[r2SCAN+rVV10] silicon (100)-(2×1) with a single hydrogen on each dimer atom, etch step (*Si)2(*SiH)SiH + CF2(g) → (*Si)2SiH-CF2-*SiH (CF2 inserting into the Si-Si dimer bond), 1.18 nm² cell: zero-point correction to the activation barrier from the adsorbed state = 0.03 eV, ZPE correction to the transition-state energy (vs. separated reactants) = 0.05 eV, ZPVE correction to the adsorption energy before reaction = 0.03 eV, zero-point energy correction to the reaction energy, from separated reactants to product = 0.10 eV
[r2SCAN+rVV10] α-cristobalite SiO2(101) with 4.9 single silanols per nm², etch step (*O)3ZrF + H2O(g) → (*O)2ZrF(OH)···*OH (H2O adding across the Zr-O back bond; Zr in place of the reacting Si atom), 1.63 nm² cell: ZPE correction to the activation energy from the adsorbed state = -0.13 eV, zero-point energy correction to the TS energy with respect to the isolated reactants = -0.02 eV, change in zero-point energy upon adsorption, before reaction = 0.11 eV, ZPE correction to the reaction energy (separated reactants → product) = 0.08 eV